DFT results

1. SrCuBiS3 (Cmcm), neutral Bi vacancy, 36-atom cell, from the pure elements: r2SCAN+rVV10 defect formation energy 2.95 eV
2. CsCaMnCl6 (C2), I substituting for Cl (site 1 of 3), 1 in 18: SevenNet-0 (machine-learned potential) (remark: doubtful: it relaxed to a cell whose proportions differ from the given one's by over 8%) substitution energy 0.81 eV
3. CaRu₆P₄ (#187), neutral ruthenium monovacancy (V_Ru) (11-fold site), 33-atom supercell, elemental reference states: PBEsol defect formation energy 1.85 eV
4. Si₂Se (#11): HSE06 computed band gap 0.54 eV
5. MgFe2 (Fd-3m), neutral Mg vacancy, 24-atom cell, Mg-rich: PBEsol defect formation energy 2.71 eV
6. Ti4Au4Al3In (Imm2): HSE06 energy of formation -0.45 eV/atom
7. Pb₂Sn₂SSe₃ (#99), (110) surface, 6.0 Å thick film: HSE06 ionization energy 4.39 eV
8. rock-salt ScS (Fm-3m), Nb substituting for Sc, 1 in 16: PBEsol (remark: doubtful) substitution energy 2.68 eV
9. ScFe₂SiC (#63): PBEsol energy of formation -0.60 eV/atom
10. V₂WB₆ (#191): PBEsol density of states within about 0.4 eV of the Fermi level 0.441 states/eV per atom
11. Fr₂AgSbCl₆ (#225), neutral francium monovacancy (V_Fr), supercell size: 30 atoms: HSE06 computed widest gap near the Fermi level 2.194 eV, computed gap between filled and empty levels 0.000 eV
12. Cs₄KAu₅ (#123), (110) surface, 11.7 Å thick film: WC surface energy 0.23 J/m2